WC-type NbN / PBE+rVV10L / DOS within ~0.2 eV of E_F 0.112 states/eV per atom
AgMo (space group R-3m, no. 166) / DFT-LDA / DOS within ~0.2 eV of E_F 0.719 states/eV per atom / total energy with respect to the Cmmm structure 18.33 meV atom⁻¹
WZrSe₈ (space group P422, no. 89) / WC / DOS within ~0.2 eV of E_F 0.296 states/eV per atom
Al₃In₃Zr₂ (space group P-4m2, no. 115), +3% uniaxial strain along [001] / GGA-PBE / DOS within ~0.2 eV of E_F 0.530 states/eV per atom / E_strain 2.716 meV atom⁻¹ / uniaxial stress (+ tensile, − compressive) 1.504 GPa